Computed values

[r²SCAN] UPu2S4 in Pbam: ⟨q_Bader⟩(U) = 1.96 e, ⟨q_Bader⟩(Pu) = 1.63 e, ⟨q_Bader⟩(S) = -1.31 e
[r²SCAN] Ni2Pt8Ga in C2/m: formation energy per atom = -0.2 eV atom⁻¹
[r²SCAN shifted to the HSE06 gap] trigonal AgCdAlF6 in P-31c: static index of refraction (electronic only) = 1.49, high-frequency relative permittivity = 2.22, optical constant n at 589 nm = 1.50, long-wavelength birefringence = 0.022, optical anisotropy Δn (589 nm) = 0.023, V_d = 68
[r²SCAN] Na4Sn3S8 in C2/c: electron band mass = 0.39 m_e